Simulation summary

Compound  Symmetry  Method  Remark  Result
Cs2KIrBr6  Fm-3m  HSE06  -  lattice constant a 11.29 Å; density 4.501 g/cm³; mean distance to the nearest neighbour 2.862 Å; mean distance from Cs to its 12 nearest neighbours 4.007 Å
YLuO4  #12  PBEsol  -  transverse speed of sound in a polycrystal 3.010 km/s; elastic Debye temperature 434.7 K
HgCd4SeTe4  #160  MN15  -  calculated smallest direct gap 1.588 eV
Pt3B2  #167  PBEsol  -  calculated band gap 0.0 eV
La4Hf3ZrGe4  #12  r2SCAN  -  formation energy -0.7 eV per atom
ScTiRe4  #216  MS1  -  volume 16 Å³ per atom
AuAlS2  #15  TASK  -  hole mass (harmonic mean over directions) 0.484 m_e
PtHgF6  #148  PBEsol  -  lowest optical phonon at the zone centre (negative if imaginary) 98.98 cm⁻¹; mean electronic relative permittivity 3.789; long-wavelength refractive index (mean over directions) 1.946; birefringence (extraordinary less ordinary index) 0.087
Bi2InSe4Cl  C2/m  r2SCAN  doubtful: it relaxed to a cell whose proportions differ from the given one's by over 8%  static dielectric constant 41
HfNb2C2  Immm  PBEsol  -  formation energy -0.7 eV per atom
Ta5NbC4  P4/m  AM05  -  density of states within about 0.4 eV of the Fermi level 0.408 states/eV per atom; energy of mixing from Nb3C2 and Ta3C2 in the P4/mbm structure -0.930 meV/atom
CsBaCO3F  #187  EV93  -  electron effective mass 0.58 electron masses
iridium monoboride (IrB)  #62  BEEF-vdW  doubtful  density of states within about 0.2 eV of the Fermi level 0.119 states/eV per atom; energy relative to the P4/nmm structure -29.36 meV/atom
ZrCo4Cu  F-43m  SevenNet-l3i5 (machine-learned potential)  -  bulk modulus 158 GPa
Li3MoO3F3  #146  r²SCAN+SOC  -  volume 10 Å³ per atom
Y3NO3  #166  r2SCAN  -  electron effective mass 0.58 electron masses